DFT results

Within DFT-PBE, the neutral point defect V$_{\mathrm{Mo}}$ in MoRu$_2$Co (No. 123) (cell size N$_{atoms}$ = 32) is found to have an electronic density of states near the Fermi level (within about 0.4 eV) of 1.095 states/eV per atom. An atomically thin sheet of InGaSe$_2$ (No. 164) (4-layer) was studied in PBE+D3(BJ), where its E$_{vac}$ − E$_{CBM}$ equals 4.45 eV. The point defect Pb$_{\mathrm{Al}}$ in MoAlB (No. 15) (substituted fraction x = 1/10) was studied in DFT-PBEsol, where its cell parameter a equals 3.209 Å, its b equals 14.13 Å, its lattice parameter c equals 3.118 Å, its ⟨d$_{NN}$⟩ at the dopant site equals 2.545 Å and its relative change in mean atomic volume equals 2.610 %. Within PET-MAD-S 1.6 (machine-learned potential), the (110) surface of TiHfCN (P4/mmm) (6.7 Å film) is found to have a specific surface energy of 1.60 J m⁻². CaCu$_5$ (No. 191) was studied in DFT-PBE (remark: doubtful: it includes the strain energy of another functional's geometry), where its E$_f$ equals -0.12 eV/atom. A (100) surface slab of Pt$_2$GeSi (thickness ≈ 7 Å, indices referred to the ordered cell, Sn substituted for the outermost Ge) was studied in DFT (LDA), where its workfunction equals 4.94 eV. Within rev-vdW-DF2, the neutral point defect Si$_{\mathrm{Ge}}$ (site 5 of 6) in Ge$_5$Si (No. 146) (24-site supercell, μ_Ge at the Ge-rich limit) (remark: doubtful: it includes the strain energy of another functional's geometry) is found to have a formation energy of -0.15 eV. Within r2SCAN+D3(BJ), an atomically thin sheet of Ga4TeSeS2 (Cm, #8) (number of layers: 2) is found to have a cleavage energy E$_{cl}$ of 0.27 J m⁻².